Simulation summary

[r2SCAN meta-GGA] SnZn3 (Pm-3m) (remark: without LO-TO splitting): maximum zone-center phonon frequency (no LO-TO splitting) = 152 cm-1
[r2SCAN meta-GGA] PbMn2F6 (P-31m): formation enthalpy = -2.8 eV per atom
[r²SCAN+D3(BJ)] TeBr4 (I4_1/amd): calculated E_gap = 2.6 eV
[HSE06 hybrid DFT] BaSrPt2Sn6 (Amm2): formation enthalpy = -0.7 eV per atom
[rVV10] SiCl4 (I-43m), at 1.5 GPa: hole effective mass (harmonic mean over directions) = 1.517 m_0
[r2SCAN meta-GGA] HP-clinoenstatite MgSiO3, strained +1.8% in shear between [001] and [010]: calculated minimum direct band gap = 5.690 eV [lab value: unstrained MgSiO3 (enstatite, Pbca): band gap 8.8 eV (300 K, normal-incidence specular reflectance)]
[r2SCAN meta-GGA] Y4Hf3Ge3O18 (Cm): calculated E_gap = 4.3 eV
[DFT-LDA] Fe2Pd3Pt3 (Fmmm): total magnetic moment per atom = 0.0 μ_B/atom